Simulation summary

Cd$_{4}$SnTe$_{5}$ [I4/mmm]
functional: r2SCAN
density: 6.950 g/cm³
mean distance to the nearest neighbour: 3.030 Å
lattice constant a: 4.332 Å
lattice constant c: 30.72 Å
mean distance from the Cd site to its 6 nearest neighbours: 3.064 Å

InAl$_{2}$P$_{2}$Sb [Imm2]
functional: r2SCAN
density: 3.955 g/cm³
mean distance to the nearest neighbour: 2.452 Å
lattice constant a: 4.091 Å
lattice constant b: 12.44 Å
lattice constant c: 5.815 Å
mean distance from the Sb site to its 4 nearest neighbours: 2.704 Å

KInAg$_{2}$F$_{4}$ [Pm]
functional: PBEsol
density: 5.682 g/cm³
mean distance to the nearest neighbour: 2.217 Å
lattice constant a: 5.799 Å
lattice constant b: 3.492 Å
lattice constant c: 6.464 Å
β of the conventional cell: 95.71 °

CaSrICl$_{3}$ [R3m]
functional: r2SCAN
density: 3.156 g/cm³
mean distance to the nearest neighbour: 2.954 Å
lattice constant a: 4.641 Å
mean distance from the Ca site to its 7 nearest neighbours: 2.915 Å

ordered Cd$_{0.75}$Hg$_{0.25}$O [P2/m]
functional: rVV10
density: 8.902 g/cm³
mean distance to the nearest neighbour: 2.384 Å
lattice constant a: 3.415 Å
lattice constant b: 4.800 Å
lattice constant c: 6.849 Å
β of the conventional cell: 90.16 °

CuAgZnSiSe$_{4}$ [I-4]
functional: HSE06
density: 5.255 g/cm³
mean distance to the nearest neighbour: 2.383 Å
lattice constant a: 5.602 Å
lattice constant c: 11.70 Å
mean distance from Cu to its 4 nearest neighbours: 2.442 Å
mean distance from Ag to its 4 nearest neighbours: 2.617 Å

Ba$_{3}$SrPt$_{4}$Ni$_{4}$ [Pmm2]
functional: r2SCAN
density: 10.87 g/cm³
mean distance to the nearest neighbour: 2.832 Å
lattice constant a: 5.450 Å
lattice constant b: 5.593 Å
lattice constant c: 7.593 Å
mean distance from Sr to its 16 nearest neighbours: 3.222 Å

Zn4S2SeTe [Cm]
functional: PBEsol
density: 5.013 g/cm³
mean distance to the nearest neighbour: 2.384 Å
lattice constant a: 14.68 Å
lattice constant b: 3.965 Å
lattice constant c: 6.839 Å
β of the conventional cell: 117.7 °

YZn$_{2}$Si$_{2}$ [C2/m]
functional: PBEsol
density: 5.415 g/cm³
mean distance to the nearest neighbour: 2.541 Å
lattice constant a: 5.600 Å
lattice constant b: 5.604 Å
lattice constant c: 6.048 Å
β of the conventional cell: 117.0 °

LiKMoSe$_{4}$ [I-4]
functional: r2SCAN
density: 2.883 g/cm³
mean distance to the nearest neighbour: 2.489 Å
lattice constant a: 7.151 Å
lattice constant c: 10.31 Å
mean distance from the K site to its 4 nearest neighbours: 3.283 Å

LiLuRuH$_{6}$ [F-43m]
functional: r2SCAN
density: 6.314 g/cm³
mean distance to the nearest neighbour: 1.838 Å
lattice constant a: 6.724 Å
mean distance from the Li site to its 12 nearest neighbours: 2.377 Å

CdGa$_{4}$P$_{4}$Te [R3m]
functional: r2SCAN
density: 4.724 g/cm³
mean distance to the nearest neighbour: 2.414 Å
lattice constant a: 3.946 Å
lattice constant c: 50.27 Å
mean distance from the P site to its 4 nearest neighbours: 2.398 Å

V$_{2}$MoIr [P4/mmm]
functional: r2SCAN
density: 11.62 g/cm³
mean distance to the nearest neighbour: 2.625 Å
lattice constant a: 4.265 Å
lattice constant c: 3.063 Å
mean distance from the Ir site to its 8 nearest neighbours: 2.625 Å

ordered Cd$_{0.25}$Mg$_{0.75}$O [R-3m]
functional: PBEsol
density: 5.049 g/cm³
mean distance to the nearest neighbour: 2.145 Å
lattice constant a: 3.055 Å
mean distance from the Mg site to its 6 nearest neighbours: 2.128 Å

Mg$_{2}$PbSe$_{2}$S [C2/m]
functional: HSE06
density: 5.535 g/cm³
mean distance to the nearest neighbour: 2.766 Å
mean distance from S to its 6 nearest neighbours: 2.700 Å
mean distance from Se to its 6 nearest neighbours: 2.883 Å

Sn$_{3}$Si$_{2}$C$_{3}$ [Fmm2]
functional: r2SCAN
density: 5.271 g/cm³
mean distance to the nearest neighbour: 2.037 Å
lattice constant a: 6.310 Å
lattice constant b: 7.370 Å
lattice constant c: 12.15 Å
mean distance from the Sn site to its 4 nearest neighbours: 2.595 Å